First-principles data

compound & symmetry & case & functional & remark & result \\
\hline
reaction in water in which H2O2 oxidizes the Si–H bond of Si(SiH3)3–H (a molecular model of silicon) & - & stepwise oxidative pathway, 1 M etchant, 2 added explicit waters & ωB97M-V/C-PCM//B3LYP-D4 & this method missed its lab check; the change with temperature is unreliable & lg(k/s⁻¹) per bond from Eyring theory at 80 °C and c(etchant) = 1 mol/L -9.9 \\
amorphous InZnO_x (In/Zn = 1/3) & - & Zn atom (bonded to 3 O and 1 H; to 4 O without the defect; 1.90 Å from the defect) at an O vacancy holding one H (charge +1; as H on metal; the missing O was bonded to 4 Zn; nearest metals Zn at 1.9 Å, Zn at 2.0 Å, Zn at 2.0 Å, Zn at 3.0 Å and Zn at 3.5 Å) & HSE06 on r2SCAN geometries & such values missed their lab check; a learned potential made the glass & C_Q (e²qQ/h) of ⁶⁷Zn -18.0 MHz \\
Te-doped GaAlAs2 (P-4m2, 1.4×10²¹ cm⁻³, 6.25% of As sites substituted) & - & ordered alloy supercell, periodic charge-neutral doping, pristine r2SCAN lattice constants, SOC not included & TASK on r2SCAN geometries & not checked against measurements; the sampled k-points may miss some valleys & Fermi energy E_F above the conduction-band minimum (CBM) 0.576 eV \\
polar orthorhombic (Pca21) Hf0.25Zr0.75O2 with Sr on 6.25% of the cation sites and compensating vacancies on 3.12% of the O sites & - & 0 GPa, one Zr23Hf7Sr2O62 quasirandom supercell, spatially uniform +P to −P switching, cross-plane oxygen motion through Pbcm & LDA & the same calculation in r2SCAN+rVV10 missed its lab check; real films switch at far lower fields & forward intrinsic coercive field (maximum-slope estimate from the switching path) 16.9 MV/cm; intrinsic coercive field from the maximum slope of the switching path, backward 16.8 MV/cm \\
Q³ α-cristobalite SiO2(101) surface (4.9 SiOH nm⁻²) & - & band of the Si-O stretch of OH bonded to Hf and Si (one mode per cell) at the reacting site after the step O-HfI3* + H → O-HfI2* + HI (earlier: HfI4 binds at O-H and loses I as HI), supercell cross-section 1.6 nm² & rev-vdW-DF2 & the product may have lower forms & average length of the stretching bonds 1.697 Å \\
InAlP2 & P-4m2, tetragonal & Ta substitutional on Al (Ta_Al) & r2SCAN & - & net atomic charge of Ta from Bader analysis, defect charge state +2 1.75 e; net atomic charge of Ta from Bader analysis, defect charge state +1 1.60 e; net atomic charge of Ta from Bader analysis, defect charge state 0 1.43 e \\
reaction MoH2Cp2* + H* → MoH2(Cp)* + CpH* on Si-terminated tetragonal MoSi2(112) precovered with 7.3 H per nm² & - & cell cross-section 1.65 nm^2 & optB88-vdW//rev-vdW-DF2 & the same calculation in rev-vdW-DF2 missed its lab check on clean surfaces' barriers; the surface itself rearranges; the path may rise further; only an estimate, as no saddle converged & transition-state energy relative to the separately adsorbed reactants 1.62 eV \\
CO2* → CO* + O* on the Sc/Si-terminated ScSi(010) surface (lattice constants c < a < b) & - & - & optB88-vdW//rev-vdW-DF2 & not checked against measurements & reaction energy with each species adsorbed separately -0.27 eV \\
cubic rocksalt (B1) AlN with gallium and gadolinium substituting 8.33% and 8.33% of the cations, respectively & - & cell and ions relaxed to zero stress, single Al40Ga4Gd4N48 SQS cell & r2SCAN+rVV10 & this method missed its lab check & ΔE relative to wurtzite 422.2 meV per formula unit \\
amorphous In-Zn oxide (In:Zn = 2:1) & - & O atom (bonded to 2 In and 2 Zn at 1.94 to 2.40 Å), defect-free, quenched sample 5 & r2SCAN & such values missed their lab check; a learned potential made the glass & ¹⁷O NMR quadrupolar coupling parameter C_Q -2.60 MHz; quadrupole asymmetry parameter η 0.87 \\
fluorinated wurtzite ZnO(10-10), with 11.9 F per nm² & - & surface Zn atom (bonded to 2 O and F, and to Cl of the adsorbate; 1.2 Å below the adsorbate-free surface's top heavy atom) beside reacted SiH2Cl2 (split into ClFH2Si (with F from the slab, with no bond to the surface) and Cl (on Zn)), coverage 0.75 per nm² & r2SCAN on r2SCAN+rVV10 geometries & the surface is metastable, as it has a lower form; other products may be lower & atoms-in-molecules (AIM) charge on Zn in the ground state 1.32 e; final-state partial charge on Zn from Bader analysis, including the charge of the core hole 1.90 e \\
HfN & Fm-3m, cubic & freestanding 0.48-nm-thick (110)-oriented thin film, 3-layer slab & r2SCAN & magnetic here, unlike the bulk, perhaps spuriously & largest atomic moment, m_max 0.36 μB; lowest site magnetic moment (largest moment taken as positive) -0.01 μB; sum of local magnetic moments per 6-atom cell 0.73 μB \\
Al(CH3CH(CH2)CH3)2* + Ti(CH3)Cl3* → Al(CH3CH(CH2)CH3)2Cl* + Ti(CH3)Cl2* on the Al-terminated Al3Ti(110) surface & - & - & harmonic transition-state theory on rev-vdW-DF2 & this method missed its lab check on barriers; only an estimate, as no saddle converged & log10 of the forward rate constant in s⁻¹ at 200 °C, per site at unit coverages 7.6; log10 of the forward rate constant in s⁻¹ at 300 °C, per site at unit coverages 8.5; log10 of the forward rate constant in s⁻¹ at 400 °C, per site at unit coverages 9.1; log10 of the reverse reaction rate per site in s⁻¹ at unit coverages and 300 °C 11.1 \\
an N vacancy near the interface of pseudomorphic Al0.5Ga0.5N on GaN(0001) & - & 3.5 Å into the Al0.5Ga0.5N from interface 1, the Ga face, (0001), of GaN against Al0.5Ga0.5N, at a site bonded to 2 Al + 2 Ga & r2SCAN & one site in one model; a metastable level in HSE06; the same calculation in HSE06 missed its lab check & E(+3/+2) − E_V, with E_V of GaN 0.14 eV; E(+2/+1) − E_V, with E_V of GaN 0.02 eV \\
m-HfO2 & - & Mg–Nb defect pair (Mg_Hf–Nb_Hf), charge 0, spin 1/2, about C1 symmetry, nucleus: O with 2 Hf at 2.00 to 2.01 Å and 1 Mg at 2.11 Å, 2.72 Å from the atom with the most spin & PBEsol on HSE06 geometries & this charge is never the stable one & a_iso(¹⁷O) -6.47 MHz; anisotropic ¹⁷O hyperfine coupling constant b (A∥ = a + 2b) -14.2 MHz; ¹⁷O quadrupole coupling constant 1.58 MHz; ∫(ρ↑ − ρ↓) dV over the atom's Voronoi cell 0.091 electrons \\
4H-SiC & - & Mg substitutional on Si complexed with a vanadium substitutional on Si, 4H polytype, charge -2, spin 1/2, on the quasi-cubic site of Si and the quasi-cubic site of Si, about C1 symmetry, nucleus: V with 4 C at 1.85 to 2.01 Å, part of the defect and with the most spin & PBEsol on HSE06 geometries & not checked against measurements & ⁵¹V quadrupolar coupling constant -3.63 MHz \\
O-site F dopant in amorphous InGaZnO (In/Ga/Zn = 2/1/2) & - & averaged across sites & DD-PBE0 + transition-state theory with r2SCAN prefactors & a learned potential made the glass; not checked against measurements; a lower hop is often missed; one hop doesn't show how mobile it is & log10 ν for the lowest-barrier F move to another site, ν in s⁻¹, q = +1, at 100 °C -6.7; log10 ν for the lowest-barrier F move to another site, ν in s⁻¹, q = +1, at 250 °C -1.0; log10 ν for the lowest-barrier F move to another site, ν in s⁻¹, q = +1, at 400 °C 2.2 \\
hydroxylated rutile SnO2(110), with 4.7 terminal OH and 4.7 bridging OH per nm² & - & ordered monolayer of the silanetriol C12H28O3Si (O-H* + R-Si(OH)3 → O-Si(OH)2R* + H2O, R = dodecyl) & BEEF-vdW on rev-vdW-DF2 geometries & not checked against measurements; sensitive to the slab's thickness; the silanes aren't cross-linked; a small difference, which magnifies errors; at one density or more, includes a rearrangement of the surface & energy change per molecule added on taking the packing density from 3.11 to 4.66 per nm² (negative if energy is released) 0.4 eV \\
one HF molecule on free-standing graphene with a four-atom hole (one C and its three neighbours) & - & at the penetration transition state & r2SCAN+rVV10 & - & pore expansion (mean in-plane displacement of the nearest atoms away from the guest) 0.15 Å; maximum displacement of the membrane atoms 0.25 Å; substrate deformation energy 0.56 eV \\
N2O* → NO* + N* on Ir(111) with 2.5 Me-amd per nm² & - & 1.61 nm² cell, Me-amd: N,N'-dimethylacetamidinate & r2SCAN+rVV10//rev-vdW-DF2 & the same calculation in rev-vdW-DF2 missed its lab check on clean surfaces' barriers; the barrier may be too high, as the path starts above the reactants' lowest state & reaction barrier measured from the adsorbed reactant 0.67 eV; activation barrier for the back reaction starting from separately adsorbed products 1.84 eV; E_TS − E(gas-phase reactant) -0.57 eV \\
bare ruthenium (0001) substrate & - & band of the antisymmetric stretch of H bonded to Ru and Si (mixed with the bend of SiH bonded to three Ru; symmetric stretch of H bonded to Ru and Si; one mode per cell) at the reacting site before the step SiH3* → SiH2* + H* (earlier: SiH4 dissociates at its bond to H), supercell cross-section 1.0 nm² & PBEsol & such values missed their lab check in r2SCAN+rVV10; other bonds also changed, which the equation doesn't show & ν̃_harm 655 cm^-1 \\
Si2N2O & Cmc21 & Fe on Si's site, net spin 4 μB at charge 0 and 5 μB at charge -1 & HSE06 & such values missed their lab check & structural relaxation energy of the q = 0 state from the atomic positions of the q = -1 state 0.70 eV; S (q = 0, from the q = -1 geometry) 12; effective vibrational energy ħΩ of the charge 0 state along the 0/-1 configuration coordinate 43 meV; structural relaxation energy of the q = -1 state from the atomic positions of the q = 0 state 0.85 eV; S (q = -1, from the q = 0 geometry) 15; effective vibrational energy ħΩ of the charge -1 state along the 0/-1 configuration coordinate 48 meV \\
amorphous In-Ga oxide (In:Ga = 1:1) & - & Ga atom (bonded to 4 O at 1.79 to 1.94 Å), defect-free, quenched sample 6 & r2SCAN & such values missed their lab check; a learned potential made the glass & ⁷¹Ga quadrupole coupling constant (C_Q) -27.6 MHz; quadrupole asymmetry parameter η 0.31 \\
TiF4 + PH3 → Ti(PH2)F3 + HF protolysis transition state in the gas phase & - & reaction path with spin multiplicity 1 & ωB97X-D3(BJ) & - & imaginary frequency magnitude 813 cm^-1; net Hirshfeld charge on the first reactant moiety -0.15 e \\
TS of the silylation HfCl4(g) + Si2Cl6(g) → Hf(SiCl3)Cl3(g) + SiCl4(g) & - & reaction path with spin multiplicity 1 & ωB97X-D3(BJ) & - & bond-breaking Hf···Cl distance 2.74 Å; MBO(Hf–Cl) for the breaking bond 0.32; interatomic distance of the Si–Si bond undergoing cleavage 2.75 Å; MBO of the breaking Si–Si bond 0.47; distance between the Hf and Si atoms of the bond being made 2.93 Å; Mayer bond order of the incipient Hf···Si bond 0.34 \\
zircon (ZrSiO4) & - & Ru substitutional on Si (Ru_Si) & DD-RSH-CAM & a further charge may be stable; the carriers may be the host's own; a charge may not be stable & maximum stable charge state 3 e; lowest stable charge state q -4 e \\
reaction chd* → cyclo[CH2CHCHCHCHCH]* + H* on Mo(110) precovered with 10.7 CO per nm² & - & 1.12 nm² cell, chd: 1,3-cyclohexadiene & optB88-vdW//rev-vdW-DF2 & the same calculation in rev-vdW-DF2 missed its lab check on clean surfaces' barriers; any barrier to entering the layer is left out & E_TS − E(gas-phase reactant) 0.43 eV \\
HfSiO4 & I4_1/amd, tetragonal & Er substitutional on Si (Er_Si), μ_i = μ_i(pure element) for every species & HSE06 & the guest's 4f shell is frozen; not checked against measurements & formation energy with the Fermi level at midgap 2.96 eV; most stable charge state with the Fermi level at midgap -1 e; ΔE_f(q = 0) with the Fermi energy at the VBM 4.94 eV; ΔE_f(q = -1) with the Fermi energy at the VBM 6.58 eV \\
amorphous GaZnO_x (Ga/Zn = 1/1) & - & O atom (bonded to 2 Ga and 1 Zn; 2.93 Å from the defect) at an O vacancy holding one H (charge +1; as H on metal; the missing O was bonded to 1 Ga and 3 Zn; nearest metals Zn at 1.7 Å, Zn at 2.0 Å, Ga at 2.1 Å, Zn at 2.9 Å and Ga at 3.4 Å) & HSE06 on r2SCAN geometries & such values missed their lab check; a learned potential made the glass & ¹⁷O NMR quadrupolar coupling parameter C_Q 6.08 MHz \\
amorphous InZnO_x (In/Zn = 1/2) & - & Zn atom (bonded to 4 O; 3.68 Å from the defect) at an O vacancy (charge +2; the missing O was bonded to 2 In and 2 Zn; nearest metals Zn at 1.9 Å, In at 1.9 Å, Zn at 2.0 Å, In at 2.5 Å and Zn at 3.0 Å) & HSE06 on r2SCAN geometries & such values missed their lab check; a learned potential made the glass & C_Q (e²qQ/h) of ⁶⁷Zn -12.6 MHz \\
one additional Ag atom in an H-free amorphous SiOC network with 9% C & - & total charge +1, E_F halfway between the band edges, sample mean over cells with the metal at each cell's lowest-energy site & r2SCAN+rVV10 on r2SCAN geometries & not checked against measurements; the glass is a bond-switching model & E_sol (ref. bulk Ag) 1.69 eV; E_sol (ref. free Ag atom) -1.48 eV \\
amorphous In-Ga oxide (In:Ga = 2:1) & - & O atom (neighbours Ga at 2.10 Å (which has 5 O), In at 2.13 Å (6 O), In at 2.15 Å (6 O), In at 2.22 Å (6 O)), defect-free, quenched sample 5 & HSE06 ΔSCF on r2SCAN geometries & not checked against measurements; a learned potential made the glass & ΔE_B(O 1s) with respect to the pristine-film O average -0.28 eV \\